First-principles data

According to SOGGA, Mn substituting for Ir in LaIrNi2 (space group R3m) (1 in 8) (remark: doubtful: it includes the strain energy of another functional's geometry) has a ΔE_sub of 0.98 eV.
According to HSE06, a tetragonal RhCu(110) slab (space group #141) (11.7 Å thick film) has a density of states within about 0.2 eV of the Fermi energy of 0.569 states/eV per atom.
According to HSE06, the (100) surface of ScGeTaO6 (space group P42nm) (4.6 Å film) has an E_surf of 0.99 J m-2.
According to r²SCAN, C substituting for P in Ba5Bi2P (space group P-1) (1 in 4) has a ΔE_sub of 4.50 eV.
At the PBEsol level, a neutral O vacancy (next to 2 Ru and 1 W) in RuWO5 (space group Pmma) (28-atom cell) shows a density of states within about 0.4 eV of the Fermi energy of 0.287 states/eV per atom.
At the HSE06 level, monoclinic Ga4Ta3NbO16 (space group #5) shows a cell volume per atom of 10.6 Å^3/atom.
According to PBEsol, Sc2SiS (space group Cmcm) has a density of states within about 0.4 eV of the Fermi energy of 0.509 states/eV per atom.
According to PET-OMat-S (machine-learned potential), Ti7C2N5 (space group R-3m) has a G_Hill of 168.5 GPa, a Young's modulus (Voigt–Reuss–Hill average) of 415.6 GPa, an elastic stiffness c11 of 482.2 GPa, an elastic stiffness c12 of 145.0 GPa, an elastic stiffness c13 of 154.3 GPa and an elastic stiffness c33 of 465.1 GPa.
At the r²SCAN level, a monoclinic NiAl2(100) slab (space group #12) (12.8 Å thick film) shows a mean distance to the closest neighbouring atom of 2.487 Å, a height difference between the highest and lowest nuclei in the film of 11.16 Å and a closest atom–atom distance of 2.424 Å.
At the LDA level, a neutral phosphorus monovacancy (next to 3 Ga and 1 In) in monoclinic In2GaPAs2 (space group #6) (vs. pure elements, 24 atoms/cell) (remark: doubtful: it includes the strain energy of another functional's geometry) shows a ΔEf of 2.63 eV.
At the PBEsol+SOC level, a neutral magnesium monovacancy (site 2 of 3) in monoclinic Mg3Cd3S2Se4 (space group #8) (supercell of 36 atoms) (remark: doubtful: the moment doesn't fit the electron count, so bands are partly filled on this k-mesh) shows a total spin moment per cell of 1.688 μ_B, a highest spin moment of any atom of 0.211 μ_B and a largest orbital moment magnitude on any atom of 0.019 μ_B.
According to optPBE-vdW, a chlorine atom occupying a fluorine lattice site (6-fold site) in tetragonal K2ZnF4 (space group #139) (1 out of 20) has a calculated widest band gap in the vicinity of the Fermi level of 4.221 eV and a calculated ε(lowest unoccupied) − ε(highest occupied) of 4.221 eV.
According to HSE06, the (111) surface of L12 Pt3In (space group Pm-3m) (9.2 Å film) has a WF of 4.88 eV.
At the PBEsol level, tetragonal ScZr4Cu (space group #123) shows a formation energy of -0.05 eV atom⁻¹.
At the PBEsol level, SrCu3Si2 (space group P63/mmc) (remark: without LO-TO splitting) shows a highest phonon wavenumber at q = 0 (without LO–TO splitting) of 318 cm-1.
At the PBEsol level, a neutral oxygen monovacancy in trigonal Cs2IrPdO6 (space group #164) (vs. pure elements, 30 atoms/cell) (remark: not the ground state; doubtful) shows a ΔEf of 1.52 eV.
According to PBEsol, a tetragonal CaMgY2(110) slab (space group #123) (10.6 Å thick film) has an E_surf of 0.88 J m-2.
At the PBEsol level, orthorhombic InAlGaN3 (space group #31) shows a cell volume per atom of 12.3 Å^3/atom.
At the r2SCAN-L level, orthorhombic Cr2CuC (space group #59) (remark: doubtful: it includes the strain energy of another functional's geometry) shows a formation energy of 0.16 eV atom⁻¹.
At the HSE06 level, a tetragonal YTiNbIr2(100) slab (space group #119) (4.3 Å thick film) shows a WF of 3.87 eV.
At the PBEsol level, a trigonal BaZrPd2Sb2(11-20) slab (space group #164) (6.8 Å thick film) shows an E_surf of 0.97 J m-2.
At the r²SCAN level, NaSmTe2 (space group R-3m) (remark: doubtful: the cell isn't fully relaxed) shows a cell volume per atom of 33.4 Å^3/atom.
At the SevenNet-0 (machine-learned potential) level, tetragonal KNaAuAsO4 (space group #82) shows an ω_max(Γ) of the simulation cell of 717.8 cm-1.
At the r²SCAN level, an orthorhombic ZrSnTe4(110) slab (space group #74) (8.4 Å thick film) shows a mean distance to the closest neighbouring atom of 2.808 Å, a height difference between the highest and lowest nuclei in the film of 6.909 Å and a closest atom–atom distance of 2.754 Å.